Calculations on K3NaPd2As4 (Pmmn) with r2SCAN+rVV10 yield a magnetic moment of 0.00 μB per atom.
Calculations on SrSn$_{2}$ (Fd$\bar{3}$m, no. 227) with GGA-PBE yield a magnetic moment of 0.00 μB per atom.
With r2SCAN meta-GGA, we obtain for TiNb$_{3}$P$_{8}$ (Pm, no. 6) a magnetic moment of 0.00 μB per atom.
Calculations on MnPtIn (P63/mmc) with r2SCAN meta-GGA yield a magnetic moment of 1.40 μB per atom.
Calculations on CaFe$_{2}$O$_{5}$ (Pmmn, no. 59) with r2SCAN meta-GGA yield a magnetic moment of 0.00 μB per atom.
With HSE06+D3, we obtain for MgB2O3F(OH) (P21/c) a magnetic moment of 0.00 μB per atom.
Calculations on Th$_{2}$Ru$_{3}$Ir$_{3}$B$_{4}$ (Imm2, no. 44) with r2SCAN meta-GGA yield a magnetic moment of 0.02 μB per atom.
With GGA-PBE, we obtain for V$_{3}$RuP$_{4}$ (Cmce, no. 64) a magnetic moment of 0.00 μB per atom.
Calculations on ZnSnN2 (Pmc21) with r2SCAN meta-GGA yield a magnetic moment of 0.00 μB per atom.
Calculations on Cu$_{3}$ScSe$_{3}$ (P$\bar{3}$1m, no. 162) with r2SCAN meta-GGA yield a magnetic moment of 0.00 μB per atom.
With r2SCAN meta-GGA, we obtain for CeNi$_{2}$Al$_{5}$ (Immm, no. 71) a magnetic moment of 0.00 μB per atom.
With r2SCAN meta-GGA, we obtain for LiRhTl$_{2}$ (Cmcm, no. 63) a magnetic moment of 0.00 μB per atom.
With r2SCAN meta-GGA, we obtain for HgSe (I4/m) a magnetic moment of 0.00 μB per atom.
With r2SCAN+rVV10, we obtain for K$_{2}$HgI$_{4}$ (Fd$\bar{3}$m, no. 227) a magnetic moment of 0.00 μB per atom.
Calculations on MgHfN$_{2}$ (R$\bar{3}$m, no. 166) with r2SCAN meta-GGA yield a magnetic moment of 0.00 μB per atom.
With r2SCANh, we obtain for Lu2BiO4Br (Amm2) a magnetic moment of 0.00 μB per atom.